Calculated properties

Calculations on the (001) facet of Y2Ni2In [Cmmm] (outermost layer Ni2In, subsurface 2 Y) with r2SCAN yield a workfunction of 4.4 eV.
With r2SCAN, we obtain for the (001) facet of Ba2PdO2F2 [I4/mmm] (outermost layer half a layer of F, subsurface Ba) a vertical relaxation of surface fluorine (negative towards the centre of the slab) of -0.84 angstrom.